Computed values

With DFT (r2SCAN), we obtain for monoclinic Hf2ZrNi2Si3 (hafnium zirconium nickel silicide) [C2/m, No. 12] a density of states N(E) averaged over approximately EF ± 0.4 eV of 0.501 states/eV per atom.
With DFT (r2SCAN), we obtain for zinc-site cadmium in rhombohedral intermetallic Sc4RhNi2Zn [R-3m, No. 166] (substitution level 1/4) a density of states N(E) averaged over approximately EF ± 0.4 eV of 0.621 states/eV per atom.
Calculations on gallium-site zinc (next to 12 Fe) in triclinic intermetallic Fe7Ga3 [P-1, No. 2] (substitution level 1/9) with DFT (PBEsol) yield a density of states N(E) averaged over approximately EF ± 0.4 eV of 0.734 states/eV per atom, a spin polarization near the Fermi level of -34.23 %, a total magnetic moment per cell of 46.12 μ_B and a largest on-site spin moment of 2.344 μ_B.
Calculations on monoclinic intermetallic CoPtAl2 [P21, No. 4] with LDA (VWN) yield a density of states N(E) averaged over approximately EF ± 0.4 eV of 0.713 states/eV per atom and a largest on-site spin moment of 0.000 μ_B.
Calculations on monoclinic ordered Sn0.375Si0.125Ge0.5 [Cm, No. 8] with BEEF-vdW yield a density of states N(E) averaged over approximately EF ± 0.4 eV of 0.096 states/eV per atom.
With DFT (PBEsol), we obtain for tin-site titanium in fluorite-type Sn2Pt (substitution level 1/16) a density of states N(E) averaged over approximately EF ± 0.4 eV of 0.386 states/eV per atom.
Calculations on zinc-site aluminum in trigonal intermetallic BaLaAu2Zn2 [P-3m1, No. 164] (substitution level 1/8) with AM05 yield a density of states N(E) averaged over approximately EF ± 0.4 eV of 0.708 states/eV per atom.
Calculations on the neutral zirconium vacancy in hexagonal ordered Hf0.75Zr0.25N [P-6m2, No. 187] (32-atom host supercell) with DFT (r2SCAN) yield a density of states N(E) averaged over approximately EF ± 0.4 eV of 0.239 states/eV per atom.